DFT results

At the transition-state theory on rev-vdW-DF2//r²SCAN+rVV10 level, the reaction Ru(PhEt)(Et-chd·H)* + H2 → Ru(Et-chd·H)(H2)* + PhEt (with further changes of bonds) on a-HfO₂ with 6.7 OH groups per nm² after chemisorption of Ru(PhEt)(Et-chd) at a surface O-H site to form O-Ru(PhEt)(Et-chd·H)* (1.19 nm² cell, gas at 10 Pa) (remark: not checked against measurements; a lower path may exist; one patch of a glass that a learned potential made; other bonds change too; the precursor's own reaction is doubtful; the saddle covers only part of the step; with estimated vibrations) shows a log10 of the net rate per site in s⁻¹, ignoring competing reactions (150 °C) of -10.8, a log10 of the net rate per site in s⁻¹, ignoring competing reactions (250 °C) of -8.2, a log10 of the net rate per site in s⁻¹, ignoring competing reactions (350 °C) of -6.4 and a log10 of the net rate per site in s⁻¹, ignoring competing reactions (450 °C) of -5.1.

According to r²SCAN+rVV10, TiBr4 adsorbed on a full inhibitor layer of (dimethylamino)trimethylsilane (bound by SiMe3(NMe2) + H* → SiC3H9* + C2H7N; 2.8 per nm²) on amorphous SiO2 with 4.1 OH per nm² (1.45 nm² cell) (remark: one patch of a glass that a learned potential made; the slab has a lower form) has a shortest distance from the molecule's Br to an inhibitor's H of 2.79 Å, a height of the precursor's Ti above the undisturbed layer's top heavy atom of 1.3 Å and a net Bader charge of the adsorbed molecule of 0.02 e.

At the transition-state theory on optB88-vdW//r²SCAN+rVV10 level, the reaction SiMe2(nOct)(NMe2) → SiMe2(nOct)* + NMe2* (SiMe2(nOct)(NMe2) = (dimethylamino)dimethyl(octyl)silane) on clean TiN(100) (1.78 nm² cell, gas at 10 Pa) (remark: r2SCAN+rVV10 missed its lab check on sticking probabilities; crowded by its periodic images; the product can fall back, so it assumes a further step that takes 1 s; with estimated vibrations) shows a log10 of the net rate per site in s⁻¹, ignoring competing reactions (150 °C) of -7.5, a log10 of the net rate per site in s⁻¹, ignoring competing reactions (250 °C) of -6.0, a log10 of the net rate per site in s⁻¹, ignoring competing reactions (350 °C) of -7.1 and a log10 of the net rate per site in s⁻¹, ignoring competing reactions (450 °C) of -8.3.

According to rev-vdW-DF2//r²SCAN+rVV10, the reaction Ru(tmm)(CO)3 → C7H5O3Ru* + H* (by C-H scission; Ru(tmm)(CO)3 = tricarbonyl(trimethylenemethane)ruthenium) at a full inhibitor layer of butanal (bound by butanal → C4H7O* + ½ H2; 6.1 per nm²) on clean cobalt (0001) surface (1.47 nm² cell) (remark: not checked against measurements; a structure isn't fully relaxed; from a constrained structure, not a true saddle; the inhibitors move aside, over an unknown barrier) has a transition-state energy (relative to the separated reactants) of 4.54 eV, an activation barrier (from the adsorbed state) of 4.86 eV and a shift of the transition-state energy by the inhibitor (inhibited less uninhibited surface, each at its best site) of 6.72 eV.

At the r²SCAN+rVV10 level, the reaction [C8H11O2Si]* + Mo(CO)6 → [C8H11O2Si]Mo(CO)5* + CO at a full inhibitor layer of trimethoxy(phenyl)silane (bound by SiPh(OMe)3 + H* → SiC8H11O2* + CH4O; 1.8 per nm²), less one molecule per cell, on amorphous Al₂O₃ with 7.2 OH/nm² (1.11 nm² cell) (remark: one patch of a glass that a learned potential made; the slab has a lower form) shows a Bader charge of the reacting O atom at the transition state of -1.39 e, a Bader charge of the reacting Mo atom at the transition state of 1.46 e and a Bader charge of the reacting C atom at the transition state of 1.15 e.

At the transition-state theory on rev-vdW-DF2//r²SCAN+rVV10 level, the reaction C4H10O3P* + H2O → BuPO3H2 + OH* at a full inhibitor layer of butylphosphonic acid (bound by BuPO3H2 + H* → PC4H10O3* + H2; 5.1 per nm²) on silicon (100) surface, 2×1 dimer reconstruction, with one hydrogen atom on each dimer atom (1.18 nm² cell, gas at 10 Pa) (remark: r2SCAN+rVV10 missed its lab check on layers' densities and losses) shows a log10 of the net rate per site in s⁻¹, ignoring competing reactions (150 °C) of -6.7, a log10 of the net rate per site in s⁻¹, ignoring competing reactions (250 °C) of -5.4, a log10 of the net rate per site in s⁻¹, ignoring competing reactions (350 °C) of -4.5 and a log10 of the net rate per site in s⁻¹, ignoring competing reactions (450 °C) of -3.8.

At the transition-state theory on rev-vdW-DF2//r²SCAN+rVV10 level, the reaction Hf(NEtMe)4 → Hf(NEtMe)3* + NEtMe* (Hf(NEtMe)4 = tetrakis(ethylmethylamido)hafnium) at a full inhibitor layer of butanethiol (bound by BuSH → C4H9S* + ½ H2; 6.1 per nm²) on clean tungsten (110) surface (1.48 nm² cell, gas at 10 Pa) (remark: not checked against measurements; a surface atom is drawn up, over an unknown barrier; from a constrained structure, not a true saddle; the final products' energy is unknown; with estimated vibrations) shows a log10 of the net rate per site in s⁻¹, ignoring competing reactions (150 °C) of -127.6, a log10 of the net rate per site in s⁻¹, ignoring competing reactions (250 °C) of -104.5 and a log10 of the net rate per site in s⁻¹, ignoring competing reactions (350 °C) of -88.9.

According to transition-state theory on rev-vdW-DF2//r²SCAN+rVV10, the reaction Rh(acac)3 → C15H20O6Rh* + H* (by C-H scission; Rh(acac)3 = tris(acetylacetonato)rhodium) at a full inhibitor layer of (dimethylamino)trimethylsilane (bound by SiMe3(NMe2) → SiC5H14N* + ½ H2; 1.9 per nm²), less one molecule per cell, on clean ruthenium (0001) surface (1.57 nm² cell, gas at 10 Pa) (remark: not checked against measurements; a higher saddle may lie on the way; an unconfirmed saddle; assumes that the H is carried off; with estimated vibrations) has a log10 of the net rate per site in s⁻¹, ignoring competing reactions (150 °C) of 4.1, a log10 of the net rate per site in s⁻¹, ignoring competing reactions (250 °C) of 4.1 and a log10 of the net rate per site in s⁻¹, ignoring competing reactions (350 °C) of 4.0.

At the transition-state theory on rev-vdW-DF2//r²SCAN+rVV10 level, the reaction O-H* + MoO2Cl2 → O-MoO2Cl* + HCl at a full inhibitor layer of 3-hexyne (bound by hexyne + H* → C6H11*; 2.8 per nm²) on wurtzite CoO(0001) with 5.7 bridging OH per nm² (a model of cobalt's native oxide) (1.40 nm² cell, gas at 10 Pa) (remark: not checked against measurements; a higher saddle may lie on the way; an unconfirmed saddle; this method nearly closes the oxide's gap; with estimated vibrations) shows a Arrhenius activation energy of the reaction from the adsorbed state (400 °C) of 1.25 eV, a log10 of the rate constant of the reaction from the adsorbed state in s⁻¹ (400 °C) of 2.6 and a log10 of the reaction probability per collision (400 °C) of -11.3.

According to r²SCAN+rVV10, the reaction Ru(chd)(CO)2* + H2 → RuH(chd)(CO)2* + H* (with that H on an atom that held the fragment) on amorphous MoO3 with 4.1 OH per nm² (a model of molybdenum's native oxide), carrying the product of Ru(chd)(CO)3 → Ru(chd)(CO)2* + CO (1.46 nm² cell) (remark: not checked against measurements; a spin crossing wasn't calculated; one patch of a glass that a learned potential made; the precursor's own reaction is doubtful) has an activation barrier (from the adsorbed state) of 0.53 eV and a transition-state energy (relative to the separated reactants) of 0.47 eV.

According to transition-state theory on rev-vdW-DF2//r²SCAN+rVV10, the reaction Ru(tmm)(CO)3 → Ru(CO)3* + tmm* (Ru(tmm)(CO)3 = tricarbonyl(trimethylenemethane)ruthenium) at a full inhibitor layer of 1,3-diisopropylimidazol-2-ylidene (bound by IiPr → IiPr*; 1.3 per nm²) on clean copper (111) surface (1.48 nm² cell, gas at 10 Pa) (remark: not checked against measurements; from a constrained structure, not a true saddle; the top may be a constrained point on the way into the layer; with estimated vibrations) has a Arrhenius activation energy of the reaction from the adsorbed state (250 °C) of 1.53 eV, a log10 of the rate constant of the reaction from the adsorbed state in s⁻¹ (250 °C) of -2.7, a log10 of the reverse rate constant in s⁻¹ (250 °C) of 0.1 and a log10 of the reaction probability per collision (250 °C) of -17.8.

According to transition-state theory on r²SCAN+rVV10, MoF6 adsorbed on a full inhibitor layer of ethanol (bound by EtOH → C2H5O* + ½ H2; 5.9 per nm²), less one molecule per cell, on bare Mo(110) (1.54 nm² cell, gas at 10 Pa) (remark: not checked against measurements; the inhibitors move aside, over an unknown barrier; the reference layer relaxed to a lower form; with estimated vibrations) has a log10 of the equilibrium fractional coverage by the intact molecule, ignoring reactions (400 °C) of 0.0.

At the transition-state theory on optB88-vdW//r²SCAN+rVV10 level, the reaction MoOF3* + H2 → MoHOF2* + HF on disordered RuO2 layer on Ru(0001), with 3.8 OH per nm² (a model of ruthenium's native oxide), carrying the product of O-H* + MoOF4 → O-MoOF3* + HF (1.57 nm² cell, gas at 10 Pa) (remark: not checked against measurements; its electronic state is in doubt; one patch of a glass that a learned potential made) shows a Arrhenius activation energy of the reaction from the adsorbed state (250 °C) of 1.55 eV, a log10 of the rate constant of the reaction from the adsorbed state in s⁻¹ (250 °C) of -4.9, a log10 of the reverse rate constant in s⁻¹ (250 °C) of 8.3 and a log10 of the reaction probability per collision (250 °C) of -17.3.

At the optB88-vdW//r²SCAN+rVV10 level, tricarbonyl(trimethylenemethane)ruthenium adsorbed on a full inhibitor layer of acetic acid (bound by AcOH → C2H3O2* + ½ H2; 7.2 per nm²) on bare Pt(111) (1.67 nm² cell) (remark: not checked against measurements) shows a molecular adsorption energy (negative if bound) of -0.44 eV.

According to ωB97M-V//r²SCAN+rVV10, the reaction C2H5O* + H2 → EtOH + H* at a full inhibitor layer of ethanol (bound by EtOH + OH* → C2H5O* + H2O; 4.7 per nm²) on amorphous Ta₂O₅ with 4.7 OH/nm² (1.27 nm² cell) (remark: r2SCAN+rVV10 missed its lab check on layers' densities and losses; one patch of a glass that a learned potential made; the slab has a lower form) has a reaction energy (from the separated reactants to the adsorbed products) of 1.28 eV, a reaction energy (from the separated reactants to the separated products) of 1.95 eV and a desorption energy of the gaseous product of 0.67 eV.

At the transition-state theory on ωB97M-V//r²SCAN+rVV10 level, the reaction [C8H17O3P]H* + MoO2Cl2 → [C8H17O3P]MoO2Cl* + HCl at a full inhibitor layer of octylphosphonic acid (bound by OctPO3H2 + NH2* → PC8H18O3* + NH3; 4.3 per nm²), less one molecule per cell, on amorphous Si₃N₄ film surface with NH₂ and NH site densities of 4.3 and 4.3 nm⁻², respectively (1.16 nm² cell, gas at 10 Pa) (remark: not checked against measurements; a chelated product may be lower; an unconfirmed saddle; its edge-sharing tetrahedra may be unusually reactive; one patch of a glass that a learned potential made; the reference layer relaxed to a lower form; the separated products may be too high; the slab has a lower form; with estimated vibrations) shows a log10 of the net rate per site in s⁻¹, ignoring competing reactions (250 °C) of -0.1, a log10 of the net rate per site in s⁻¹, ignoring competing reactions (400 °C) of -0.3 and a log10 of the net rate per site in s⁻¹, ignoring competing reactions (550 °C) of -0.4.